DFT results

At the rev-vdW-DF2 level, the band of the rock of CH3 bonded to Si (mixed with the torsion of OH bonded to Si; the 2nd highest in wavenumber of 3 such; one mode per cell) at the reacting site after the step O-H* + SiMe3(OMe) → O-SiMe2(OMe)* + CH4 on amorphous SiO2 with 4.1 OH/nm² (1.5 nm² cell) (remark: not checked against measurements; one small patch, and a learned potential made the glass; the product may have lower forms) shows an infrared intensity (per cell, field normal to the surface) of 8.2 km/mol.